Simulation summary

Q: What does LAK on r2SCAN geometries give for an O atom (neighbours Ga at 1.89 Å (which has 4 O), Ga at 1.94 Å (4 O), Zn at 2.01 Å (4 O); 2.6 Å from the defect) at an O vacancy holding one H (charge 0; as H on metal; the missing O was bonded to 3 Ga; nearest metals Ga at 1.6 Å, Ga at 1.7 Å, Ga at 1.9 Å, Zn at 3.2 Å and Ga at 3.3 Å) in a-GaZnO (Ga:Zn = 5:1) (remark: a learned potential made the glass; this form is never the stable one in HSE06)?
A: The s contribution to the local spin moment in the PAW sphere is 0.021 electrons and the p-electron spin moment of the atom within its PAW sphere is 0.088 electrons.